{"formula": "Be4Mg2CO4", "sg": "No. 139", "xc": "r2SCAN meta-GGA", "net magnetization [μB/atom]": 0.00}